| Formula | Symmetry | Case | Functional | Work function [eV] | observed |
|---|---|---|---|---|---|
| (131) orthorhombic MoW5 surface | Cmmm | - | r²SCAN+rVV10 | 4.90 | - |
| LiSrB2 | I4/mmm | (101) surface | r²SCAN+rVV10 | 2.62 | - |
| (011) orthorhombic WTe5 surface | Cmcm | - | r²SCAN+rVV10 | 4.49 | - |
| (100) orthorhombic NiNdGe3 surface | Cmmm | nonmagnetic calculation | r2SCAN | 4.10 | - |
| (110) orthorhombic Ta2YO6 surface | Pmc21 | - | r2SCAN | 3.24 | - |
| (11-20) rhombohedral Be2Ni3Si2 surface | R-3m | nonmagnetic calculation | r2SCAN | 4.97 | - |
| (40-1) monoclinic Y2BC surface | C2/m | - | r²SCAN+rVV10 | 3.26 | - |
| (011) orthorhombic vanadium dioxide surface | Pbcn | - | r2SCAN | 5.57 | VO2 (P21/c): work function = 4.81 eV |
| (10-11) trigonal Mo6V2Ti surface | P-31m | - | r2SCAN | 4.20 | - |
| (110) tetragonal Nb2ZrC3 surface | I4/mmm | - | r2SCAN | 3.39 | - |
| Ta2WTc | Fm-3m | (110) surface | r2SCAN | 4.66 | - |
| (112) tetragonal AlLa2O4 surface | I4/mmm | - | r2SCAN | 2.33 | - |
| PdGaO2 | P63/mmc | (10-10) surface | r2SCAN | 5.20 | - |
| ScHfAu2 | Fm-3m | (331) surface | r2SCAN | 3.61 | - |
| InTe | P63/mmc | (20-21) surface | r²SCAN+rVV10 | 4.50 | - |
| (112) tetragonal GaZn2Nb surface | P42/mmc | - | r2SCAN | 4.58 | - |
| Pd3CuZn5 | P-31m | (11-22) surface | r2SCAN | 4.70 | - |
| (111) spinel Cr2CuTe4 surface | - | - | r2SCAN | 4.70 | - |
| (112) tetragonal ZnNiLuSi2 surface | I-4m2 | nonmagnetic calculation | r2SCAN | 4.52 | - |
| (100) cubic La6Sr21O26 surface | Fm-3m | - | r2SCAN | 2.69 | - |
| (111) cubic Pt3Bi3O11 surface | Pn-3 | - | r2SCAN | 5.50 | - |
| (110) B2 CuPd surface | - | - | r2SCAN | 5.03 | - |
| VGe2 | P6222 | (11-21) surface | r2SCAN | 4.34 | - |
| (312) orthorhombic vanadium disilicide surface | Ccce | - | r2SCAN | 4.44 | VSi2 (P6222): work function = 3.2 eV (298 K) |